DFT results

1. adsorbed CH₃CH(CH₃)NCHCH₃ → adsorbed CH₃CH(CH₃)NCCH₃ + adsorbed H on η2-CuAl(001) with Al/Cu termination, lattice axes labelled so that b < c < a: RPBE//rev-vdW-DF2 activation barrier relative to the adsorbed reactant 0.36 eV, E_TS − E(gas-phase reactant) -0.11 eV
2. the reaction Rh(acac)(CO)2* → Rh(CH3C(O)CHC(CH2)O)(CO)2* + H* on Rh(211) precovered with 5.6 Al per nm², 1.78 nm² cell, acac: acetylacetonate: r2SCAN+rVV10//rev-vdW-DF2 (remark: the same calculation in rev-vdW-DF2 missed its lab check on clean surfaces' barriers; it may split as it lands; the slab's lower magnetic state isn't used) activation barrier relative to the adsorbed reactant 1.25 eV
3. reaction CoCp(CO)2* → CoCp(CO)* + CO* on Si-terminated CoSi2(111) precovered with 8.1 Cl per nm², A = 1.49 nm²: RPBE//rev-vdW-DF2 (remark: the surface itself rearranges; the reactant is unbound in this method, so this means little) activation barrier relative to the adsorbed reactant 1.76 eV
4. reaction Zr(Cp)* → Zr(cyclo[CCHCHCHCH])* + H* on Al-terminated D023-ZrAl3(110): rev-vdW-DF2 (remark: this method missed its lab check) activation barrier relative to the adsorbed reactant 1.76 eV
5. the reaction Ir(CH2CHCH2)(CO)3* → Ir(CO)3* + CH2CHCH2* on Ir(211) precovered with 5.5 H per nm², 1.82 nm² cell: RPBE//rev-vdW-DF2 (remark: an adsorbed state may be short-lived; it may split as it lands; the barrier may be far too high, as the path may not begin at the reactant's lowest pose) activation barrier relative to the adsorbed reactant 0.86 eV
6. CH₂NH₂* → CH₂* + NH₂* on Pt(111): RPBE//rev-vdW-DF2 activation barrier relative to the adsorbed reactant 1.86 eV
7. reaction H2* → 2 H* on Mo(110) precovered with 1.7 PhMe per nm², A = 1.75 nm²: RPBE//rev-vdW-DF2 (remark: the search may have missed a lower arrangement of the layer) activation barrier relative to the adsorbed reactant 0.05 eV, reverse activation barrier from the separately adsorbed products 1.22 eV, E_TS − E(gas-phase reactant) -0.08 eV
8. the reaction H2* → 2 H* on Al/Ni-terminated NiAl(110) precovered with 7.5 I per nm², 0.94 nm² cell: rev-vdW-DF2 (remark: this method missed its lab check on clean surfaces' barriers; getting through the layer probably has a higher barrier) activation barrier relative to the adsorbed reactant 0.58 eV, reverse activation barrier from the separately adsorbed products 0.52 eV, E_TS − E(gas-phase reactant) 0.52 eV, change in transition-state energy from the clean surface, with both energies relative to the gas 0.35 eV